DFT results

AM05 gives the neutral N vacancy (next to 1 Al and 3 Ga) in hexagonal gallium aluminum nitride GaAl2N3 (P6_3mc) (48-atom cell) (remark: doubtful) a net spin magnetisation per cell of 0.118 μ_B and a highest spin moment of any atom of 0.024 μ_B.

PBEsol gives S incorporated on the I sublattice in rhombohedral CsICl2 (cesium dichloroiodide) (R-3m) (1 in 8) a net spin magnetisation per cell of 1 μ_B and a highest spin moment of any atom of 0.361 μ_B.

r2SCAN+D4 predicts that the neutral Cl vacancy (21-fold site) in orthorhombic Ba2 Bi1 Cl2 O4 Sb1 (Amm2) (30-atom cell) has a net spin magnetisation per cell of 1 μ_B and a highest spin moment of any atom of 0.017 μ_B.

PBEsol gives a neutral O self-interstitial in tausonite (strontium titanate) (40-atom cell) a net spin magnetisation per cell of 2 μ_B and a highest spin moment of any atom of 0.992 μ_B.

PBEsol gives the neutral Sb vacancy in rhombohedral Fe1 O3 Sb1 (R3c) (30-atom cell) (remark: doubtful) a net spin magnetisation per cell of 0.385 μ_B and a highest spin moment of any atom of 3.761 μ_B.

r2SCAN+D3(BJ) predicts that Cd incorporated on the In sublattice (site 2 of 3) in trigonal ordered In0.75Ga0.25Te (P3m1) (16.7% Cd) (remark: doubtful) has a net spin magnetisation per cell of 0.139 μ_B and a highest spin moment of any atom of 0.025 μ_B.

PW91 predicts that a neutral N self-interstitial in zinc-blende indium nitride (32-atom cell) (remark: doubtful: the moment doesn't fit the electron count, so bands are partly filled on this k-mesh) has a net spin magnetisation per cell of 1.963 μ_B and a highest spin moment of any atom of 0.760 μ_B.

PBE+D3(BJ) predicts that the neutral Sn vacancy in vacancy-ordered double perovskite rubidium hexachlorostannate (36-atom cell) (remark: doubtful: the run may have ended in a false, metastable or unconverged electronic or spin state) has a net spin magnetisation per cell of 4 μ_B and a highest spin moment of any atom of 0.803 μ_B.

PBE predicts that Ti substituting for Ga (site 4 of 5) in InGa5P5As (P3m1) (20% Ti) (remark: doubtful) has a net spin magnetisation per cell of 1 μ_B and a highest spin moment of any atom of 0.679 μ_B.

PBE gives Cl incorporated on the O sublattice (6-fold site) in orthorhombic BaTiO3 (barium titanate) (Cmm2) (under +2.4% of biaxial strain in the (110) plane, 1 in 18) (remark: doubtful) a net spin magnetisation per cell of 0.184 μ_B and a highest spin moment of any atom of 0.032 μ_B.

PBEsol predicts that the neutral O vacancy (next to 2 Ta) in tetragonal potassium tantalum niobium oxide K2TaNbO6 (P4/mmm) (30-atom cell) (remark: doubtful: the moment doesn't fit the electron count, so bands are partly filled on this k-mesh) has a net spin magnetisation per cell of 0.763 μ_B and a highest spin moment of any atom of 0.078 μ_B.

PBE predicts that In substituting for Zn in BeZnSe2 (I-42d) (1 in 8) (remark: doubtful) has a net spin magnetisation per cell of 0.108 μ_B and a highest spin moment of any atom of 0.020 μ_B.